Ru (Fm-3m), in compression along [110], other stresses relaxed
functional: DFT-r2SCAN
lateral strain in the [001] direction at 0.8% axial compression: 0.4 %
lateral strain in the [001] direction at 2% axial compression: 1.0 %
lateral strain in the [001] direction at 4% axial compression: 2.2 %
lateral strain in the [001] direction at 6% axial compression: 3.3 %

V_O near the HfSiO₄/Si(001) interface, d = 7.4 Å into a-HfSiO₄ from the lower Si(001) interface (interface 2), site bonded to 1×Hf + 1×Si
functional: TASK
remark: one site in one model; one charge is only metastable; the same calculation in HSE06 missed its lab check
trap energy E_T − E_V for the +1/0 transition, referenced to the Si valence band: -0.15 eV

amorphous-phase SnO₂, reaction Sn-O + H2O → Sn-OH + H-O of one molecule with one Sn-O bond, one bond chosen as representative, 2.22 Å long, coordination 7 O at the attacked Sn and 3 Sn at the leaving O, angles to the bond at that O 113° and 139°
functional: r²SCAN+rVV10
remark: barely checked against measurements; a learned potential made the glass; other bonds change too; probably about 0.2 eV too low, to judge by coupled cluster on molecules; the search is unsure in glasses with a metal; the attacked bond doesn't fully break
activation energy relative to the molecule's lowest-energy state next to the bond: 1.36 eV

In-Ga-Zn oxide (amorphous, 1:3:6 metal atomic ratio), O atom (neighbours Ga at 1.86 Å (which has 5 O), Zn at 1.87 Å (4 O), Zn at 1.91 Å (4 O); 2.98 Å from the defect) at an O vacancy (charge +2; the missing O was bonded to 1 Ga and 3 Zn; nearest metals Zn at 1.7 Å, Ga at 2.3 Å, Ga at 2.6 Å, Zn at 2.8 Å and Zn at 2.8 Å)
functional: DFT-r2SCAN
remark: not checked against measurements; a learned potential made the glass; includes a lasting rearrangement of the glass; without the cell's charged background, about 0.2 eV higher per unit of positive charge; with the core hole its sign may differ
initial-state O 1s core-level binding energy shift relative to the O average in the defect-free film: -0.49 eV
initial-state O 1s core-level binding energy shift relative to the same atom in the defect-free structure: -0.62 eV

clean Mo(110) surface, band of the rock of CH3 bonded to Pt (the lower in wavenumber of 2 such; one mode per cell) at the reacting site after the step Pt(MeCp)Me3 → Pt(MeCp)Me2* + Me*, A_cell = 1.1 nm²
functional: r²SCAN+rVV10
remark: such values missed their lab check in r2SCAN+rVV10; other bonds also changed, which the equation doesn't show; the product may have lower forms
harmonic frequency ω: 697 1/cm
harmonic frequency with H replaced by D: 525 1/cm

3C-SiC (F-43m), C on Si's site next to a vacancy of Si, 3C polytype, charge -1, spin 3/2, about Cs symmetry, nucleus: C with 1 C at 1.67 Å and 3 Si at 1.91 to 1.93 Å, 2.55 Å from the atom with the most spin
functional: r²SCAN on HSE06 geometries
remark: in a test radical the isotropic part was over 25% off the all-electron value
carbon-13 contact hyperfine coupling: 17.4 MHz
¹³C anisotropic hyperfine parameter b (A∥ = a + 2b): 1.67 MHz

amorphous In-Ga-Zn oxide (In:Ga:Zn = 5:1:3), nearest metal to an H on metal at an O vacancy holding one H (charge -1; with two electrons trapped on metals)
functional: LAK on r²SCAN geometries
remark: such values missed their lab check; a learned potential made the glass; most sites may ionize in a larger cell; most sites are probably less stable than at charge +1
arithmetic mean of the unsigned ⁶⁷Zn quadrupole couplings C_Q (eQV_zz/h) at 10 such zinc sites: 15.1 MHz
min abs(C_Q) of ⁶⁷Zn over 10 sites where the atom is Zn: 9.4 MHz
largest absolute ⁶⁷Zn quadrupole coupling constant C_Q among 10 sites occupied by Zn: 21.1 MHz
1σ variation over 10 Zn sites in the unsigned ⁶⁷Zn NMR quadrupolar coupling C_Q: 4.2 MHz
average absolute quadrupolar coupling constant C_Q of Zn-67, 7 sites bonded to 3 O and 1 H: 16.0 MHz
average absolute quadrupolar coupling constant C_Q of Zn-67, 3 sites bonded to 4 O and 1 H: 12.9 MHz

cubic BN (boron nitride) (F-43m), C–C complex (C(N)–C(B)), charge-state-specific ground-state geometry
functional: DFT-r2SCAN
remark: not checked against measurements
lowest of the three principal elastic dipole components, charge +1, Fermi level pinned to the VBM (positive = lattice dilation): -2.1 eV
intermediate principal value of the elastic dipole tensor (positive = expansive) for charge state +1, Fermi level at the VBM: 3.1 eV
highest principal component of the elastic dipole tensor, P_max (charge state +1, Fermi level at the valence band maximum, positive for expansion of the host): 3.2 eV

the aqueous cleavage of the Si-N bond of SiF3-NHSiH3 (a cluster model of silicon nitride) by OH⁻, 2 further explicit waters, etchant at 1 mol/L, associative path
functional: LC-ωPBE-D3(BJ)/SMD//B3LYP-D4
remark: this method missed its lab check
G(reactant complex) − G(separated reactants) at 25 °C: 2.5 kJ/mol
ΔG at 25 °C from the separated reactants to the first transition state (Si–O bond formation with hydrogen transfer): 25.1 kJ/mol
Gibbs free energy of the first intermediate (adduct) relative to the separated reactants at 25 °C: -83.5 kJ/mol
ΔG of TS2 vs. separated reactants (H transfer, 25 °C): -25.7 kJ/mol
ΔG(separated reactants → adduct Int2) at 25 °C: -27.5 kJ/mol
free energy of the product complex with respect to the isolated reactants at 25 °C: -102.8 kJ/mol

interfacial N dangling bond backed by two Si and one Ga, with H added, in Si₃N₄ on the polar faces of Al₀.₂₅Ga₀.₇₅N, within amorphous Si₃N₄, 1.4 Å from interface 1 (Al₀.₂₅Ga₀.₇₅N (0001), metal face, against Si₃N₄)
functional: HISS
remark: one site in one model; a lower structure may be missing; not checked against measurements
E_b vs. free H atom (E_F = E_v + E_g/2 in Al₀.₂₅Ga₀.₇₅N, > 0 if bound): 3.75 eV
binding energy with respect to free atomic hydrogen for a Fermi level at the Al₀.₂₅Ga₀.₇₅N conduction-band edge (positive means favourable): 1.45 eV

F-43m CdTe host with antimony incorporated at 6.25% of the tellurium lattice positions (9.0×10²⁰ cm⁻³), non-SOC calculation, ordered array of charge-neutral dopants, undoped r2SCAN+rVV10 cell parameters
functional: TASK on r²SCAN geometries
remark: not checked against measurements
root-mean-square matrix element for hole scattering by dopants, multiplied by the cell volume, at wavevector transfer 0.68 Å⁻¹ and 0.19 eV from the band edge: 190 eV Å³

clean Pd(111) surface, C atom (in C5MoO5; bonded to O and Mo, and to Pd of the surface; one of 3 alike) of reacted Mo(CO)6 (split into C5MoO5 (on Pd) and CO (on Pd)), coverage 0.95 × 10¹⁴ cm⁻²
functional: PBEsol ΔSCF on r²SCAN+rVV10 geometries
remark: its lab check passed, but had no case like this; other products may be lower
E_B(C 1s) (E_F = 0, calibrated to one experimental line): 285.43 eV

clean Si(100)-p(2×2) buckled-dimer surface after addition of 1.7 HBr per nm², recoil ejection of H from the surface, H coordinated to 1 Si of the surface, topmost atom 0.64 Å higher, H kicked straight out along the normal, lateral cell area 1.18 nm², 0 K
functional: DFT-r2SCAN
H–Si distance (bond to the surface, before recoil): 1.49 angstrom
Bader partial charge on the recoil hydrogen atom before it is kicked: -0.60 e

Ni at the coincidence interface of Mo(110) with Ti(0001), most stable site, one solute atom per 1.05 nm², matched at 15:14 surface cells, rotated by 0.4°, Ti strained by 1.4% and -0.6%
functional: DFT-r2SCAN
remark: an idealized interface, with no sites tried inside the Ti; the partner has distorted
nearest Ti neighbor distance of the Ni solute: 2.46 angstrom
nearest Mo neighbor distance of the Ni solute: 2.64 angstrom
Hirshfeld magnetic moment of the Ni solute: 0.07 Bohr magnetons
Voronoi polyhedral volume of the Ni solute atom: 14.5 Å3

migration of beryllium in the plane of the coincidence interface between Rh(111) and the Ti-terminated (111) face of TiN, domain-matched at 16:13 surface unit cells, 13.9° twist, TiN carrying strains of -0.4% and -0.4%
functional: RPBE
remark: the same calculation in r2SCAN missed its lab check; an idealized interface
barrier to beryllium migration by an interstitial or interstitialcy mechanism along [-101]: 1.48 eV
barrier to beryllium migration by an interstitial or interstitialcy mechanism along [1-21]: 1.48 eV

bare Cu(111), Si atom (bonded to 3 H and N, and to 2 Cu of the surface) of intact adsorbed SiH3(NMe2), coverage 1.14 per nm²
functional: r²SCAN ΔSCF on r²SCAN+rVV10 geometries
remark: not checked against measurements
core-level Si 2p3/2 binding-energy shift (relative to Si bonded to 3 H and N in gaseous SiH3(NMe2), after adding the adsorbate-free surface's work function): -1.27 eV
initial-state part of the Si 2p3/2 shift (relative to Si bonded to 3 H and N in gaseous SiH3(NMe2), after adding the adsorbate-free surface's work function): 1.99 eV
final-state (screening) part of the Si 2p3/2 shift (relative to Si bonded to 3 H and N in gaseous SiH3(NMe2), after adding the adsorbate-free surface's work function): -3.26 eV